DFT results

Sc-Au-In compound Sc₃Au₄In (space group P4/mmm) | r2SCAN meta-GGA | mean Bader basin volume (Sc) 10.9 Å³ | mean Bader basin volume (Au) 25.8 Å³ | mean Bader basin volume (In) 18.8 Å³
Cs₄Zn₃F₁₀ (cesium zinc fluoride) (space group Cmce) | r2SCAN meta-GGA | mean Bader basin volume (Cs) 33.7 Å³ | mean Bader basin volume (Zn) 8.6 Å³ | mean Bader basin volume (F) 14.8 Å³
Fe-Cu-Ga compound FeCu₅Ga₂ (space group P4/mmm) | r2SCAN meta-GGA | mean Bader basin volume (Fe) 11.7 Å³ | mean Bader basin volume (Cu) 12.0 Å³ | mean Bader basin volume (Ga) 13.0 Å³
C₁₃H₁₄CuN₄O₂S (space group P-1) | r2SCAN+rVV10 | mean Bader basin volume (Cu) 13.5 Å³ | mean Bader basin volume (C) 9.4 Å³ | mean Bader basin volume (O) 15.6 Å³ | mean Bader basin volume (N) 12.3 Å³ | mean Bader basin volume (H) 6.0 Å³ | mean Bader basin volume (S) 30.2 Å³
Ag₂HgSnTeS₃ (space group Cm) | r2SCAN+rVV10 | mean Bader basin volume (Ag) 22.2 Å³ | mean Bader basin volume (Hg) 26.0 Å³ | mean Bader basin volume (Sn) 20.5 Å³ | mean Bader basin volume (Te) 37.5 Å³ | mean Bader basin volume (S) 26.7 Å³
La-Am compound La₂Am (space group R-3m) | r2SCAN meta-GGA | mean Bader basin volume (La) 37.0 Å³ | mean Bader basin volume (Am) 37.0 Å³
Pb₂MnSnBr₈ (lead manganese tin bromide) (space group P2/m) | r2SCAN+U+rVV10 | mean Bader basin volume (Pb) 25.2 Å³ | mean Bader basin volume (Mn) 12.5 Å³ | mean Bader basin volume (Sn) 23.9 Å³ | mean Bader basin volume (Br) 38.2 Å³
C14H14CdCl2N2O4 (space group P-1) | r2SCAN+rVV10 | mean Bader basin volume (N) 13.4 Å³ | mean Bader basin volume (H) 4.9 Å³ | mean Bader basin volume (Cd) 15.8 Å³ | mean Bader basin volume (C) 9.5 Å³ | mean Bader basin volume (O) 17.4 Å³ | mean Bader basin volume (Cl) 31.1 Å³
V-Cr-Pd compound VCrPd (space group P4/nmm) | r2SCAN meta-GGA | mean Bader basin volume (V) 10.9 Å³ | mean Bader basin volume (Cr) 13.5 Å³ | mean Bader basin volume (Pd) 17.3 Å³
Ti-Nb-In compound TiNbIn (space group C2/m) | r2SCAN meta-GGA | mean Bader basin volume (Ti) 12.9 Å³ | mean Bader basin volume (Nb) 20.2 Å³ | mean Bader basin volume (In) 23.5 Å³
Pa₈HfS₁₇ (protactinium hafnium sulfide) (space group C2/m) | r2SCAN meta-GGA | mean Bader basin volume (Pa) 19.5 Å³ | mean Bader basin volume (Hf) 12.0 Å³ | mean Bader basin volume (S) 25.0 Å³
Ca-Ga-Al compound CaGa₃Al₄ (space group P4/mmm) | r2SCAN meta-GGA | mean Bader basin volume (Ca) 15.1 Å³ | mean Bader basin volume (Ga) 29.4 Å³ | mean Bader basin volume (Al) 13.2 Å³
Zr2AuP (space group R-3m) | r2SCAN meta-GGA | mean Bader basin volume (Zr) 14.2 Å³ | mean Bader basin volume (Au) 28.8 Å³ | mean Bader basin volume (P) 22.9 Å³
Zr₂CuAs₄ (zirconium copper arsenide) (space group P-4m2) | r2SCAN meta-GGA | mean Bader basin volume (Zr) 14.0 Å³ | mean Bader basin volume (Cu) 14.1 Å³ | mean Bader basin volume (As) 21.9 Å³
ThRhSi₃ (thorium rhodium silicide) (space group I4mm) | r2SCAN meta-GGA | mean Bader basin volume (Th) 21.2 Å³ | mean Bader basin volume (Rh) 20.3 Å³ | mean Bader basin volume (Si) 15.4 Å³
Sc-Ag-In compound Sc₃AgIn₂ (space group P4/mmm) | r2SCAN meta-GGA | mean Bader basin volume (Sc) 13.1 Å³ | mean Bader basin volume (Ag) 27.1 Å³ | mean Bader basin volume (In) 31.5 Å³
Sc-Hf-Rh compound ScHf₃Rh₄ (space group Pmmm) | r2SCAN meta-GGA | mean Bader basin volume (Sc) 10.4 Å³ | mean Bader basin volume (Hf) 13.2 Å³ | mean Bader basin volume (Rh) 21.7 Å³
Hf-Co-Al compound HfCoAl₃ (space group Pnma) | r2SCAN meta-GGA | mean Bader basin volume (Hf) 17.1 Å³ | mean Bader basin volume (Co) 28.7 Å³ | mean Bader basin volume (Al) 10.7 Å³
Sc-Ni-Pt-Ga compound Sc₂NiPtGa₄ (space group Amm2) | r2SCAN meta-GGA | mean Bader basin volume (Sc) 11.3 Å³ | mean Bader basin volume (Ni) 16.2 Å³ | mean Bader basin volume (Pt) 23.8 Å³ | mean Bader basin volume (Ga) 16.6 Å³
Ba3SiBr2 (space group Immm) | r2SCAN+rVV10 | mean Bader basin volume (Ba) 31.2 Å³ | mean Bader basin volume (Si) 53.0 Å³ | mean Bader basin volume (Br) 42.0 Å³
filled skutterudite PrRu₄As₁₂ | r2SCAN meta-GGA | mean Bader basin volume (Pr) 20.0 Å³ | mean Bader basin volume (Ru) 16.5 Å³ | mean Bader basin volume (As) 18.8 Å³
Pd3S2 (space group C2/c) | r2SCAN meta-GGA | mean Bader basin volume (Pd) 16.6 Å³ | mean Bader basin volume (S) 16.8 Å³
Zr3Cu4Sn2 (space group P-62m) | r2SCAN meta-GGA | mean Bader basin volume (Zr) 15.8 Å³ | mean Bader basin volume (Cu) 15.4 Å³ | mean Bader basin volume (Sn) 25.0 Å³
Hf2S (space group P-3m1) | r2SCAN meta-GGA | mean Bader basin volume (Hf) 19.0 Å³ | mean Bader basin volume (S) 19.9 Å³
SrCoRhAs2 (space group I-4m2) | r2SCAN meta-GGA | mean Bader basin volume (Sr) 18.9 Å³ | mean Bader basin volume (Co) 13.3 Å³ | mean Bader basin volume (Rh) 18.9 Å³ | mean Bader basin volume (As) 22.9 Å³
Ba2CrSnO6 (space group I4/mmm) | r2SCAN+U | mean Bader basin volume (Ba) 20.5 Å³ | mean Bader basin volume (Cr) 7.0 Å³ | mean Bader basin volume (Sn) 9.6 Å³ | mean Bader basin volume (O) 12.2 Å³
Fr2Hg2F7 (space group C2/m) | r2SCAN meta-GGA | mean Bader basin volume (Fr) 38.8 Å³ | mean Bader basin volume (Hg) 17.5 Å³ | mean Bader basin volume (F) 16.2 Å³
Ru-Rh-Pt compound RuRhPt₆ (space group C2/m) | r2SCAN meta-GGA | mean Bader basin volume (Ru) 13.1 Å³ | mean Bader basin volume (Rh) 13.5 Å³ | mean Bader basin volume (Pt) 15.5 Å³
Fe-Ir compound FeIr₅ (space group P4/mmm) | r2SCAN meta-GGA | mean Bader basin volume (Fe) 9.5 Å³ | mean Bader basin volume (Ir) 14.7 Å³
C6H24F6N2O2Sn (space group C2/m) | r2SCAN+rVV10 | mean Bader basin volume (N) 9.1 Å³ | mean Bader basin volume (H) 4.9 Å³ | mean Bader basin volume (Sn) 9.2 Å³ | mean Bader basin volume (C) 9.7 Å³ | mean Bader basin volume (O) 21.0 Å³ | mean Bader basin volume (F) 16.2 Å³
Heusler Ni₂ZrGa | r2SCAN meta-GGA | mean Bader basin volume (Ni) 14.2 Å³ | mean Bader basin volume (Zr) 12.8 Å³ | mean Bader basin volume (Ga) 14.5 Å³
Nb-Ga-Al compound NbGa₂Al (space group I-4m2) | r2SCAN meta-GGA | mean Bader basin volume (Nb) 16.9 Å³ | mean Bader basin volume (Ga) 17.3 Å³ | mean Bader basin volume (Al) 11.1 Å³